Relaxed structures from a DFT study of the reaction O-H* + Zr(NMe2)4 → O-Zr(NMe2)3* + HNMe2 (first ligand exchange) on Si(100)-(2×1), with one OH and one H on each dimer, and every OH on the same side of the row

They can include metastable forms, forms that only their symmetry keeps from distorting, and reference structures, such as a clean host or a free molecule. Many lattices were held, and may come from another functional. Learned potentials proposed many of the starting structures, and made any amorphous part.

A slab (6 C, 41 H, 3 N, 4 O, 56 Si and 1 Zr atoms), relaxed in r2SCAN+rVV10 with the first 32 atoms held:
111
Lattice="10.8715 0 0 0 10.8715 0 0 0 32.5" pbc="T T F"
H 0.806 0.806 6.006
H 6.239 0.804 6
H 1.912 1.912 6.006
H 7.35 1.914 6
H 3.524 3.524 6.006
H 8.957 3.522 6
H 4.63 4.63 6.006
H 10.068 4.632 6
H 0.804 6.239 6
H 6.242 6.242 6.006
H 7.348 7.348 6.006
H 1.914 7.35 6
H 3.522 8.957 6
H 8.959 8.959 6.006
H 4.632 10.068 6
H 10.066 10.066 6.006
Si 0 0 6.928
Si 5.436 0 6.928
Si 2.718 2.718 6.928
Si 8.154 2.718 6.928
Si 0 5.436 6.928
Si 5.436 5.436 6.928
Si 2.718 8.154 6.928
Si 8.154 8.154 6.928
Si 4.077 1.359 8.287
Si 9.513 1.359 8.287
Si 1.359 4.077 8.287
Si 6.795 4.077 8.287
Si 4.077 6.795 8.287
Si 9.513 6.795 8.287
Si 1.359 9.513 8.287
Si 6.795 9.513 8.287
Si 8.131 0.022 9.643
Si 5.456 2.697 9.641
Si 10.848 2.742 9.643
Si 8.179 5.411 9.64
Si 2.696 5.458 9.642
Si 0.023 8.13 9.639
Si 5.415 8.177 9.641
Si 2.736 10.855 9.644
Si 1.352 1.363 10.926
Si 4.073 4.074 10.92
Si 6.799 6.792 10.912
Si 9.513 9.509 10.915
Si 6.794 1.361 11.075
Si 9.512 4.075 11.08
Si 1.358 6.794 11.075
Si 4.079 9.518 11.07
Si 2.718 2.717 12.245
Si 5.451 5.424 12.227
Si 8.168 8.135 12.233
Si 10.869 10.862 12.237
Si 8.158 2.708 12.476
Si 0.006 5.43 12.476
Si 2.723 8.157 12.461
Si 5.441 10.87 12.471
Si 9.577 1.273 13.727
Si 4.009 1.425 13.722
Si 1.425 4.005 13.735
Si 6.73 4.138 13.723
Si 4.156 6.724 13.692
Si 9.456 6.856 13.73
Si 6.877 9.434 13.702
Si 1.299 9.582 13.714
Si 2.212 0.505 14.931
Si 4.913 3.236 14.92
Si 3.218 4.956 14.93
Si 7.652 5.936 14.93
Si 5.937 7.65 14.924
Si 10.381 8.663 14.925
Si 0.487 2.212 14.955
Si 8.646 10.348 14.961
H 2.587 0.123 16.328
H 5.236 2.893 16.336
H 8.007 5.559 16.336
H 10.762 8.319 16.33
O 0.017 2.608 16.463
O 2.785 5.412 16.476
O 5.424 8.048 16.463
O 8.091 10.616 16.495
H 3.328 6.115 16.852
H 5.959 8.721 16.902
H 8.499 0.412 17.097
H 7.529 3.065 17.416
H 10.084 6.395 17.509
H 6.645 1.546 17.576
H 0.598 5.298 17.631
C 7.295 2.249 18.116
C 10.645 5.748 18.2
Zr 10.202 2.797 18.319
H 0.608 0.375 18.39
N 8.515 1.604 18.588
N 9.791 4.733 18.791
H 2.245 0.75 18.936
H 6.71 2.683 18.942
H 8.038 5.917 18.866
H 0.223 6.394 18.97
H 7.619 10.636 19.143
C 1.188 0.767 19.24
C 8.675 5.297 19.516
C 8.239 0.568 19.568
N 0.743 2.1 19.603
H 9.173 0.123 19.922
H 8.051 4.506 19.944
H 1.06 0.053 20.069
H 9.02 5.935 20.344
H 7.703 0.971 20.441
H 2.582 2.735 20.431
C 1.511 2.673 20.682
H 1.155 3.682 20.902
H 1.425 2.072 21.601

A slab (6 C, 41 H, 3 N, 4 O, 56 Si and 1 Zr atoms), relaxed in r2SCAN+rVV10 with the first 32 atoms held:
111
Lattice="10.8715 0 0 0 10.8715 0 0 0 32.5" pbc="T T F"
H 0.806 0.806 6.005
H 6.239 0.804 6
H 1.912 1.912 6.005
H 7.35 1.914 6
H 3.524 3.524 6.005
H 8.957 3.522 6
H 4.63 4.63 6.005
H 10.068 4.632 6
H 0.804 6.239 6
H 6.242 6.242 6.005
H 7.348 7.348 6.005
H 1.914 7.35 6
H 3.522 8.957 6
H 8.959 8.959 6.005
H 4.632 10.068 6
H 10.066 10.066 6.005
Si 0 0 6.928
Si 5.436 0 6.928
Si 2.718 2.718 6.928
Si 8.154 2.718 6.928
Si 0 5.436 6.928
Si 5.436 5.436 6.928
Si 2.718 8.154 6.928
Si 8.154 8.154 6.928
Si 4.077 1.359 8.287
Si 9.513 1.359 8.287
Si 1.359 4.077 8.287
Si 6.795 4.077 8.287
Si 4.077 6.795 8.287
Si 9.513 6.795 8.287
Si 1.359 9.513 8.287
Si 6.795 9.513 8.287
Si 8.13 0.025 9.639
Si 5.455 2.697 9.642
Si 10.848 2.739 9.642
Si 8.179 5.41 9.64
Si 2.698 5.457 9.641
Si 0.023 8.13 9.638
Si 5.413 8.175 9.639
Si 2.736 10.854 9.645
Si 1.352 1.362 10.926
Si 4.075 4.077 10.924
Si 6.795 6.791 10.91
Si 9.514 9.514 10.907
Si 6.795 1.363 11.074
Si 9.512 4.07 11.078
Si 1.361 6.793 11.072
Si 4.079 9.515 11.071
Si 2.715 2.72 12.245
Si 5.457 5.42 12.237
Si 8.16 8.149 12.215
Si 0 10.858 12.239
Si 5.442 -0.001 12.467
Si 8.16 2.705 12.481
Si 0.008 5.426 12.466
Si 2.726 8.151 12.462
Si 9.574 1.262 13.73
Si 4.011 1.426 13.713
Si 1.424 4.007 13.741
Si 6.737 4.135 13.74
Si 4.158 6.72 13.699
Si 9.449 6.861 13.688
Si 6.879 9.44 13.701
Si 1.299 9.573 13.717
Si 2.216 0.505 14.919
Si 0.488 2.204 14.945
Si 4.918 3.221 14.928
Si 3.222 4.949 14.939
Si 7.664 5.954 14.915
Si 5.941 7.654 14.919
Si 10.377 8.636 14.909
Si 8.649 10.335 14.977
H 2.59 0.148 16.324
H 5.238 2.834 16.335
H 8.066 5.636 16.321
H 10.754 8.209 16.29
O 0.045 2.569 16.479
O 2.788 5.407 16.483
O 5.448 8.061 16.463
O 8.11 10.638 16.51
H 3.329 6.114 16.853
H 5.987 8.743 16.881
H 7.783 2.525 17.104
H 8.765 0.046 17.215
H 7.065 4.07 17.578
H 0.728 10.665 17.894
C 7.481 3.132 17.971
H 10.482 9.337 18.206
Zr 10.306 2.388 18.349
H 2.284 3.856 18.413
H 6.662 2.586 18.468
C 10.827 10.308 18.588
N 9.729 0.393 18.683
N 8.597 3.362 18.868
H 8.278 9.849 19.297
C 2.18 3.535 19.452
H 0.434 10.131 19.564
C 8.713 10.808 19.619
H 7.905 0.669 19.688
N 0.907 2.877 19.663
H 3.024 2.869 19.694
H 7.893 5.181 19.675
C 8.245 4.19 19.998
H 2.274 4.428 20.089
H 7.437 3.736 20.594
H 9.128 10.653 20.629
H 9.111 4.335 20.65
C 0.711 2.438 21.03
H 10.61 1.936 21.142
H 1.487 1.725 21.348
H 0.725 3.283 21.737
